DFT results

r²SCAN+rVV10 with HSE06 band edges predicts that a tantalum(100) contact to barium hexafluorogermanate (10-10) (remark: this method failed a lab check: a barrier's change between two metals on one substrate) has an electron barrier of 1.92 eV and a hole barrier of 6.64 eV.
r2SCAN meta-GGA predicts that the amorphous TaO$_{1.82}$N$_{0.45}$/indium phosphide heterojunction (remark: a learned potential made the glass; this method failed its lab check) has an insulator density of 7.367 g/cm³ and an insulator's optical permittivity of 4.704.